DFT results

compound	space group	method	Ru–Ga nearest-neighbor distance [Å]	Ba–Ga nearest-neighbor distance [Å]
BaRu2Ga9	P6/mmm	r2SCAN	2.36	3.53